{"formula": "KLaSn₂Se₆", "sg": "P4/mmm, no. 123", "xc": "r²SCAN", "density of states within about 0.2 eV of the Fermi level [states/eV per atom]": 0.217}
{"formula": "Co₃Cu₃Sb₂", "sg": "P4̄m2, no. 115", "xc": "BLYP", "density of states within about 0.2 eV of the Fermi level [states/eV per atom]": 0.922, "spin polarisation near the Fermi level [%]": -40.73, "largest spin moment on one atom [μB]": 0.978}
{"formula": "Sn3Se2Te", "sg": "P-3m1", "case": "-0.75% biaxial strain in the (0001) plane", "xc": "PBEsol", "energy relative to the unstrained cell [meV/atom]": 0.818, "mean in-plane stress, positive in tension [GPa]": -0.554}
{"formula": "GeScInSe₄", "sg": "I4̄m2, no. 119", "case": "(001) plane strained biaxially by +3%, remaining dimensions unchanged", "xc": "PBEsol", "energy relative to the unstrained cell [meV/atom]": 18.81, "mean in-plane stress, positive in tension [GPa]": 4.036}
{"formula": "CdNiGe₂O₄", "sg": "Cm, no. 8", "case": "fixed CdSnGe₂O₄ cell", "xc": "rev-vdW-DF2", "mean distance to the nearest neighbour [Å]": 1.968, "mean distance from the Ni site to its 4 nearest neighbours [Å]": 2.193}
{"formula": "NbMo3N4", "sg": "P-3m1", "xc": "SCAN", "density of states within about 0.4 eV of the Fermi level [states/eV per atom]": 0.435}
{"formula": "delta-ZrH2", "sg": "Fm-3m", "xc": "PBE", "density of states within about 0.2 eV of the Fermi level [states/eV per atom]": 0.466, "mean Fermi velocity [10⁵ m/s]": 2.573}
{"formula": "Nb₂Se₃", "sg": "P2₁/m, no. 11", "case": "-1% (001) biaxial strain", "xc": "r²SCAN", "density of states within about 0.2 eV of the Fermi level [states/eV per atom]": 0.466, "energy relative to the unstrained cell [meV/atom]": 1.972, "mean in-plane stress, positive in tension [GPa]": -1.296}
{"formula": "Co5Pd3", "sg": "P-6m2", "xc": "MACE-MPA-0 (machine-learned potential)", "volume [Å³ per atom]": 12.8}
{"formula": "Ba2TiSnO6", "sg": "Pmm2", "case": "-0.8% uniaxial strain along [001]", "xc": "PBE", "mean electron mass [electron masses]": 0.35}
{"formula": "CdInScO₄", "sg": "R3m, no. 160", "xc": "SevenNet-l3i5 (machine-learned potential)", "volume [Å³ per atom]": 14.2}
{"formula": "Hf₄Nb", "sg": "P3̄m1, no. 164", "case": "pressure: 0.5 GPa", "xc": "LDA", "change in volume [%]": -0.392}